Crystal	Case	Theory	Remark	Result
C-site vacancy in the interface region of Al$_{2}$O$_{3}$ on a 4H-SiC(0001) substrate	4.0 Å into the 4H-SiC from interface 1, the Si face, (0001), of 4H-SiC against Al2O3, at a site bonded to 4 Si, Fermi level at the VBM of 4H-SiC, against graphite	HISS	one site in one model; not checked against measurements	ΔH$_{f}$ (q = +2) 1.39 eV; ΔH$_{f}$ (q = +1) 3.24 eV; ΔH$_{f}$ (q = 0) 5.19 eV; ΔH$_{f}$ (q = -1) 8.39 eV; ΔH$_{f}$ (q = -2) 11.64 eV
COOH on Cp-precovered Ir(211) (1.6 Cp/nm²)	slab area 1.82 × 10⁻¹⁴ cm² per cell	r2SCAN+rVV10//rev-vdW-DF2	the same calculation in rev-vdW-DF2 missed its lab check on clean surfaces	E$_{form}$ (ref. H$_{2}$O(g), CH$_{4}$(g), H$_{2}$(g)) 0.59 eV
interstitially incorporated O$_{2}$ molecule in amorphous indium-gallium oxide (In:Ga molar ratio of 1:5)	next to a void, where at charge 0 it settles as triplet-state O$_{2}$, both O atoms lacking metal bonds, Fermi level at the bottom of the conduction band, O$_{2}$ gas as the reference state	HISS	a learned potential made the glass; not checked against measurements, and a related check on crystals missed; without dispersion; one site in one model	charged-state formation energy (q = 0) 1.15 eV; charged-state formation energy (q = -1) -0.67 eV; charged-state formation energy (q = -2) -1.72 eV
CF3C(O)CC(CF)O adsorbed on Al/Cu-terminated θ-CuAl2(101)	-	r2SCAN+rVV10//rev-vdW-DF2	the same calculation in rev-vdW-DF2 missed its lab check	formation energy referenced to gas-phase H$_{2}$O, CH$_{4}$, HF and H$_{2}$ 9.34 eV
silver interstitial near the heterointerface of an amorphous Al$_{2}$O$_{3}$ film on amorphous InGaZn$_{4}$O$_{7}$	0.1 Å into the amorphous InGaZn4O7 from interface 1, bonded to 4 O at charge +3, bonded to 4 O + 1 Zn at charge +1, Fermi level at the VBM of amorphous InGaZn4O7, against fcc Ag	HSE06	one site in one model; not converged with the cell's size; its depth differs with its charge; a hybrid's energy for a metal is a doubtful reference; not checked against measurements	ΔH$_{f}$ (q = +3) -1.76 eV; ΔH$_{f}$ (q = +2) -1.22 eV
SiHI$_{2}$ on (CH$_{3}$)$_{3}$CN-precovered (2.4 nm⁻²) Si-terminated tetragonal MoSi$_{2}$(112)	slab area 1.65 × 10⁻¹⁴ cm² per cell	RPBE//rev-vdW-DF2	the same calculation in rev-vdW-DF2 missed its lab check on clean surfaces	E$_{form}$ (ref. HI(g), SiH$_{4}$(g), H$_{2}$(g)) -0.43 eV
interstitial oxygen near the interface between SiO$_{2}$ and Si(110)	5.7 Å into the amorphous SiO2 from interface 2, bonded to 1 H + 1 O at charge 0, bonded to 1 H + 1 Si at charge -2, Fermi level at the VBM of Si, against O2 molecules	HISS	one site in one model; not converged with the cell's size; not checked against measurements	ΔH$_{f}$ (q = -2) 3.23 eV
OH adsorbed on Mo(110) precovered with 1.1 PhMe per nm²	slab area 1.75 × 10⁻¹⁴ cm² per cell	r2SCAN+rVV10//rev-vdW-DF2	the same calculation in rev-vdW-DF2 missed its lab check on clean surfaces	formation energy w.r.t. H$_{2}$O(g) + H$_{2}$(g) -1.50 eV
oxygen interstitial near the heterointerface of an amorphous HfO$_{2}$ film on amorphous In$_{3}$GaZn$_{2}$O$_{8}$	0.3 Å into the amorphous In3GaZn2O8 from interface 2, bonded to 1 Hf + 1 In + 1 O at charge 0, bonded to 2 Hf + 1 In at charge -2, Fermi level at the VBM of amorphous In3GaZn2O8, against O2 molecules	r2SCAN	one site in one model; not checked against measurements	ΔH$_{f}$ (q = 0) 0.69 eV
vacant O site near the boundary between non-crystalline SiO$_{2}$ and non-crystalline InGaZnO$_{4}$ (model 2)	5.7 Å from interface 2 in a-SiO$_{2}$, coordinated by 2 Si, E$_{F}$ at the a-InGaZnO$_{4}$ VBM, chemical potential referenced to O$_{2}$ molecules	r2SCAN	one site in one model; a lower state of another sort isn't counted; not checked against measurements	ΔH$_{f}$ (q = +2) 2.43 eV
O interstitial (O_i) near the interface, m-HfO$_{2}$(001) on a-SiO$_{2}$	0.1 Å into the amorphous SiO2 from interface 2, bonded to 2 Si at charge 0, bonded to 2 Si at charge -2, Fermi level at the VBM of monoclinic HfO2, against O2 molecules	HISS	one site in one model; the defect moves or rebonds away from this site; not checked against measurements	ΔH$_{f}$ (q = 0) 1.68 eV
Rh adatom, Rh(100) substrate	-	rev-vdW-DF2	this method missed its lab check	formation energy against Rh(s) 0.83 eV
Al(CH3)2 adsorbed on Al-terminated RuAl(100) precovered with 16.7 O per nm²	1.07 nm² cell	optB88-vdW//rev-vdW-DF2	the same calculation in rev-vdW-DF2 missed its lab check on clean surfaces; the surface itself rearranges; the layer rearranges into a lower form than its reference; an adsorbed state may be short-lived	E$_{f}$ [reference phases: Al(s), CH$_{4}$(g), H$_{2}$(g)] -2.04 eV
SiH$_{3}$SiH$_{2}$ adsorbed on the C$_{6}$H$_{6}$-precovered, Si-terminated C54-TiSi$_{2}$(111) surface (1.7 C$_{6}$H$_{6}$/nm²)	slab area 1.82 × 10⁻¹⁴ cm² per cell	RPBE//rev-vdW-DF2	the same calculation in rev-vdW-DF2 missed its lab check on clean surfaces	formation energy w.r.t. SiH$_{4}$(g) + H$_{2}$(g) 0.30 eV
CH$_{2}$CHCH* on Al-terminated Ni$_{2}$Al$_{3}$(10$\bar{1}$1)	-	rev-vdW-DF2	this method missed its lab check	formation energy w.r.t. CH$_{4}$(g) + H$_{2}$(g) 2.18 eV
vacant O site near the amorphous HfO$_{2}$/monolayer MoS$_{2}$ interface	4.3 Å from interface 2 on the amorphous HfO$_{2}$ side, site bound to 4 Hf, Fermi energy at the valence band edge of the MoS$_{2}$ monolayer, chemical potential from molecular O$_{2}$	HSE06+D3(BJ)	one site in one model; includes a wider rearrangement of the stack; not converged with the cell's size; a lower structure may be missing; not checked against measurements	ΔH$_{f}$ (q = +2) -0.66 eV
interstitial C near the interface of SiO2 on the polar faces of 4H-SiC (model 3)	4.8 Å into the amorphous SiO2 from interface 1, the Si face, (0001), of 4H-SiC against SiO2, bonded to 1 O + 1 Si at charge +2, bonded to 1 O + 2 Si at charge -2, Fermi level at the VBM of 4H-SiC, against graphite	r2SCAN	one site in one model; includes a wider rearrangement of the stack; the defect moves or rebonds away from this site; its depth differs with its charge; not checked against measurements	ΔH$_{f}$ (q = +2) 4.09 eV
Rh(C$_{2}$H$_{4}$)$_{2}$ adsorbed on the mixed aluminum/rhodium-terminated (110) face of RhAl already carrying 11.9 aluminum adatoms per square nanometer	slab area 1.01 × 10⁻¹⁴ cm² per cell	r2SCAN+rVV10//rev-vdW-DF2	the same calculation in rev-vdW-DF2 missed its lab check on clean surfaces	E$_{f}$ [reference phases: Rh(s), CH$_{4}$(g), H$_{2}$(g)] 2.66 eV; change in adsorption energy relative to the clean surface (positive = weaker binding) -0.78 eV
interstitial H near the interface of pseudomorphic Ge on Si(001)	d = 7.3 Å into Ge, interface 1, q = +1: bonded to 2 Ge, q = -1: bonded to 1 Ge, E$_{F}$ at VBM of Ge, referenced to H$_{2}$ molecules	HSE06	one site in one model; not checked against measurements	ΔH$_{f}$ (q = +1) 1.79 eV; ΔH$_{f}$ (q = -1) 1.79 eV
Ga vacancy near the pseudomorphic Al$_{0.25}$Ga$_{0.75}$N/GaN(0001) interface	4.2 Å into the GaN from interface 2, the N face, (000-1), of GaN against Al0.25Ga0.75N, at a site bonded to 4 N, Fermi level at the VBM of GaN, against α-Ga	r2SCAN	one site in one model; not checked against measurements	ΔH$_{f}$ (q = 0) 7.45 eV; ΔH$_{f}$ (q = -1) 8.39 eV; ΔH$_{f}$ (q = -2) 9.74 eV; ΔH$_{f}$ (q = -3) 11.49 eV
SiHF$_{2}$* on Si-terminated Mo$_{5}$Si$_{3}$(110)	-	rev-vdW-DF2	this method missed its lab check	E$_{form}$ (ref. HF(g), SiH$_{4}$(g), H$_{2}$(g)) -3.81 eV
interstitial H near the interface of HfO2 on GaN(0001)	0.1 Å into the GaN from interface 2, the N face, (000-1), of GaN against HfO2, bonded to 1 N at charge +1, bonded to 2 Hf at charge -1, Fermi level at the VBM of GaN, against H2 molecules	HISS	one site in one model; not checked against measurements	ΔH$_{f}$ (q = +1) -3.21 eV; ΔH$_{f}$ (q = -1) 3.53 eV
In vacancy near where Al$_{2}$O$_{3}$ meets the cation-terminated (001) face of In$_{0.5}$Ga$_{0.5}$As	6.4 Å into the In0.5Ga0.5As from interface 2, the lower cation-terminated (001) face of In0.5Ga0.5As against Al2O3, at a site bonded to 4 As, Fermi level at the VBM of In0.5Ga0.5As, against tetragonal In	HISS	one site in one model; the defect moves or rebonds away from this site; a hybrid's energy for a metal is a doubtful reference; not checked against measurements	ΔH$_{f}$ (q = +3) 2.61 eV; ΔH$_{f}$ (q = +2) 3.41 eV; ΔH$_{f}$ (q = +1) 3.37 eV; ΔH$_{f}$ (q = 0) 4.31 eV
amorphous indium gallium zinc oxide (In:Ga:Zn = 2:1:3 in atomic ratio) with interstitial hydrogen	mean over 4 sites with 1 In + 1 Ga + 1 Zn around the hydroxyl's O, Fermi level at the conduction band minimum, against ½H2	HSE06	a learned potential made the glass; not checked against measurements	charged-state formation energy (q = +1) -0.60 eV